Computed values

Q: What does r2SCAN+U give for trigonal K3FeOs2O9 (P-3m1)?
A: The osmium electric field gradient (Vzz) is -2.65 ×10²¹ V/m², the EFG asymmetry parameter η at the Os site is 0.00, the Os quadrupolar coupling constant CQ (absolute value) is 55.2 MHz and the highest nuclear quadrupole resonance frequency of osmium is 27.6 MHz.

Task: estimate the r2SCAN result for monoclinic La8CoAu2 (C2/m).
Answer: EFG asymmetry parameter η at the Co site 0.41, gold electric field gradient (Vzz) 19.3 ×10²¹ V/m² and EFG asymmetry parameter η at the Au site 0.50

Task: estimate the r2SCAN result for tetragonal Ag5Au (P4/mmm).
Answer: gold electric field gradient (Vzz) 4.83 ×10²¹ V/m², EFG asymmetry parameter η at the Au site 0.00, Au quadrupolar coupling constant CQ (absolute value) 63.8 MHz and highest nuclear quadrupole resonance frequency of gold 31.9 MHz

Task: estimate the HSE06 + SOC result for rhombohedral Sb2Se3 (R-3m).
Answer: Seebeck coefficient Sa of the undoped material at 900 K -38 μV/K

Q: What does r2SCAN+rVV10 give for triclinic BaGa2GeSe6 (BGGSe) (P1)?
A: The rms vibrational amplitude of Ba in the a direction at 298 K is 0.157 angstrom, the root-mean-square displacement of barium atoms along b at 298 K is 0.159 angstrom, the rms displacement of Ba along c at 298 K is 0.155 angstrom, the rms vibrational amplitude of Ga in the a direction at 298 K is 0.114 angstrom, the root-mean-square displacement of gallium atoms along b at 298 K is 0.108 angstrom and the rms displacement of Ga along c at 298 K is 0.107 angstrom.

Task: estimate the r2SCAN with HSE06 band edges result for a Hf antisite on the Na site in triclinic Na2HfSi2O7 (P-1) (Wyckoff 2i, x = 0.26, y = 0.15, z = 0.51, growth conditions giving the defect its lowest formation energy) (remark: further charges may be stable).
Answer: defect formation energy E^f for a mid-gap Fermi level 0.68 eV

Q: What does r2SCAN give for orthorhombic PtRh2Te2 (Ibam)?
A: The platinum electric field gradient (Vzz) is -22.3 ×10²¹ V/m² and the EFG asymmetry parameter η at the Pt site is 0.40.

Q: What does r2SCAN give for Dy2O3 (Ia-3) (at 300 K)?
A: The median mean free path (MFP) of heat-conducting phonons is 150 nm, the median phonon group velocity (heat-carrying modes) is 2.6 km/s and the median relaxation time τ of the heat carriers is 49 ps.

Q: What does r2SCAN+rVV10 with HSE06 band edges give for the tetragonal ZrSiS (001)/cubic PbS (110) interface (remark: this method failed a lab check: a barrier's change between two metals on one substrate)?
A: The n-type barrier height is 0.25 eV and the p-type barrier height is 0.05 eV.

Q: What does r2SCAN give for the Mössbauer hyperfine parameters of 193Ir in tetragonal Ba3IrO6 (P4/mnc)?
A: The nuclear quadrupole splitting of Ir is 0.85 mm/s, the iridium electric field gradient (Vzz) is 5.50 ×10²¹ V/m² and the EFG asymmetry parameter η at the Ir site is 0.02.

Q: What does r2SCAN+U give for tetragonal SrCrO3 (strontium chromite) (I4/mcm)?
A: The average Bader charge of Sr is 1.63 e, the average Bader charge of Cr is 2.08 e and the average Bader charge of O is -1.24 e.

Task: estimate the r2SCAN+rVV10 result for C13H5Cl4N2S (P-1).
Answer: volume 12.9 Å³ per atom

Q: What does r2SCAN + SOC give for RhPd12Cu3 (P4/mmm)?
A: The magnetic anisotropy constant K is -0.37 MJ/m³ and the MCA energy is -0.53 meV per magnetic atom.

Q: What does r2SCAN+rVV10 give for the monoclinic BiS2 (10-1)/tetragonal MgSiAs2 (001) interface?
A: The interface dipole potential is 0.16 eV.

Q: What does r2SCAN give for tetragonal Sr2Pt3AuSi4 (P-4m2)?
A: The Au quadrupolar coupling constant CQ (absolute value) is 66.7 MHz and the highest nuclear quadrupole resonance frequency of gold is 33.3 MHz.

Q: What does r2SCAN+U give for BaMo2O2(P2O7)2 (P21/c) (at 300 K)?
A: The intragranular κ_lat along the a axis (grain size 100 nm) is 1.6 W/m·K, the b-axis lattice thermal conductivity of a single 100 nm grain is 1.1 W/m·K and the intragrain lattice thermal conductivity along c for a grain size of 100 nm is 1.1 W/m·K.

Q: What does G0W0@r2SCAN, plus r2SCAN's shift by spin-orbit coupling give for wakefieldite (yttrium orthovanadate) (based on the r2SCAN crystal structure)?
A: The theoretical Eg^dir is 4.97 eV.
Measurements on it find an optical gap of 4.0 eV (absorption edge, approximate).

Q: What does HSE06 + SOC give for Hf2Pt2GaSb (I-42d)?
A: The Seebeck coefficient α at 600 K without doping is -1 μV/K.

Task: estimate the r2SCAN result for tetragonal V2Fe2Au (P4/mbm).
Answer: spin wave stiffness D 3050 meV Å² and exchange constant A 16 pJ/m

Task: estimate the r2SCAN+U+rVV10 result for monoclinic Rb2NaCrI6 (C2/m).
Answer: magnitude of the Cr spin magnetic moment with spin-orbit coupling 3.24 Bohr magnetons

Q: What does GW (G0W0@r2SCAN) give for AgCu2PSe4 (I-42m)?
A: The theoretical E_gap is 1.15 eV.

Q: What does r2SCAN give for HgPdP2O7 (C2/c) (at 300 K)?
A: The wavenumber below which modes carry 90% of the heat in a polycrystal with 100 nm grains is 306 cm^-1.

Q: What does HSE06 + SOC give for rhombohedral Ti2FeNiSb2 (R3m)?
A: The Seebeck coefficient Sa of the undoped material at 900 K is 210 μV/K and the Seebeck tensor component Scc at 900 K without doping is 305 μV/K.

Task: estimate the r2SCAN+U shifted to the HSE06 gap result for monoclinic AgCrO2F2 (P21/m).
Answer: coefficient of direct absorption for 589 nm light 20 per μm

Task: estimate the r2SCAN + SOC result for TaCoNiRh (Pmmm).
Answer: magnetic anisotropy constant K 0.0002 MJ/m³ and MCA energy 0.0001 meV per magnetic atom

Task: estimate the r2SCAN + SOC result for monoclinic Mn2RhS6 (C2/m).
Answer: magnetic anisotropy constant K 0.21 MJ/m³, MCA energy 0.11 meV per magnetic atom, anisotropy field 1.4 T, magnetic hardness parameter √(K/(μ₀M_s²)) 1.37 and theoretical (BH)_max 28 kJ/m³

Q: What does r2SCAN give for orthorhombic Mg2ZnSe2S (Cmc21) (remark: signs depend on the cell's orientation)?
A: The r33 Pockels coefficient is -0.02 pm/V.

Q: What does r2SCAN give for the Mössbauer hyperfine parameters of 193Ir in cubic Ra2ZnIrO6 (Fm-3m)?
A: The nuclear quadrupole splitting of Ir is 0.02 mm/s, the iridium electric field gradient (Vzz) is 0.158 ×10²¹ V/m² and the EFG asymmetry parameter η at the Ir site is 0.00.

Q: What does r2SCAN + SOC give for conduction electrons in monoclinic Ag4P2S7 (C2/c)?
A: The Seebeck coefficient (1e+21 cm⁻³ doping, 300 K) is -36 μV/K.

Q: What does r2SCAN give for cubic TiVRhGa (F-43m)?
A: The mean local plus induced spin moment per Ti atom is 0.43 Bohr magnetons.

Task: estimate the r2SCAN+rVV10 result for monoclinic Ba3O2Cl (C2/m).
Answer: chlorine electric field gradient (Vzz) 0.82 ×10²¹ V/m², EFG asymmetry parameter η at the Cl site 0.51, Cl quadrupolar coupling constant CQ (absolute value) 1.62 MHz and highest nuclear quadrupole resonance frequency of chlorine 0.843 MHz

Task: estimate the HSE06 + SOC result for p-type carriers in SC16 gallium(III) arsenide (Pa-3).
Answer: Seebeck coefficient (1e+18 cm⁻³ doping, 900 K) -61 μV/K, Seebeck coefficient (1e+19 cm⁻³ doping, 900 K) 28 μV/K, Seebeck coefficient (1e+20 cm⁻³ doping, 900 K) 190 μV/K and Seebeck coefficient (1e+21 cm⁻³ doping, 900 K) 83 μV/K